First-principles data

amorphous 2:1:1 indium-gallium-zinc oxide, O atom (bonded to 2 In and 1 Ga; to 3 In and 1 Ga without the defect; 2.22 Å from the defect) at an O vacancy (charge +2; the missing O was bonded to 2 In and 1 Ga; nearest metals In at 2.2 Å, Ga at 2.7 Å, Zn at 2.7 Å, In at 2.7 Å and Zn at 3.0 Å) | HSE06 on r2SCAN geometries (remark: such values missed their lab check; a learned potential made the glass) | quadrupole coupling C_Q of ¹⁷O: -4.29 MHz
amorphous 10:1:1 indium-gallium-zinc oxide, O atom (bonded to 3 In; to 4 In without the defect; 2.74 Å from the defect) at interstitial H (charge -1; as a hydroxyl; nearest metals In at 2.4 Å, In at 2.5 Å, In at 2.6 Å, In at 2.9 Å and In at 3.1 Å) | LAK on r2SCAN geometries (remark: such values missed their lab check; a learned potential made the glass; it may ionize in a larger cell; metals trap two of the electrons, and in HSE06 such forms are almost never as stable as charge +1) | quadrupole coupling C_Q of ¹⁷O: -2.86 MHz